the reaction Zr(CH3)(Cp)* → Zr(Cp)* + CH3* on Al-terminated D023-ZrAl3(110) / optB88-vdW//rev-vdW-DF2 (remark: the same calculation in rev-vdW-DF2 missed its lab check) / activation energy from the adsorbed reactant 0.44 eV
amorphous In-Ga-Zn oxide (In:Ga:Zn = 2:3:1), O atom (bonded to 2 In, 1 Ga and 1 Zn; 3.47 Å from the defect) at interstitial H (charge +1; as a hydroxyl; nearest metals Ga at 2.3 Å, In at 2.6 Å, In at 2.7 Å, In at 2.9 Å and In at 2.9 Å) / r2SCAN meta-GGA (remark: not checked against measurements; a learned potential made the glass; without the cell's charged background, about 0.2 eV higher per unit of positive charge; with the core hole its sign may differ) / initial-state oxygen 1s core-electron binding energy minus its mean value in the film without defects -0.28 eV / initial-state ΔBE(O 1s) vs. the same atom without the defect 0.11 eV